SnPb₁₂Si [R3m]; PBEsol; E_form 0.3 eV/atom
Pb₂Cd₃Se₃Te₂ [R3m]; r2SCAN; E_form -0.5 eV/atom
thallium hexachlorostannate [Fm3̄m]; SevenNet-l3i5 (machine-learned potential); E_form -1.1 eV/atom
Ca₂Sc₃GaB₄O₁₄ [R3]; SevenNet-0 (machine-learned potential); E_form -2.9 eV/atom